{"formula": "Ba3Pd2PtMn3Ga3", "sg": "Cm, No. 8", "xc": "DFT-HSE06", "remark": "doubtful: it includes the strain energy of another functional's geometry", "formation energy [eV/atom]": -0.54}
{"formula": "Ba3SrSeTe3", "sg": "Amm2", "xc": "DFT-r2SCAN", "volume [Å³/atom]": 40.7}